Simulation summary

orthorhombic ZrPbO$_{3}$, interstitial Ar atom | hybrid DFT (HSE06) (remark: this charge state isn't settled) | d$_{NN}$(Ar–O) at q = +2: 2.52 Å | d$_{NN}$(Ar–O) at q = 0: 2.55 Å | d$_{NN}$(Ar–O) at q = -2: 2.50 Å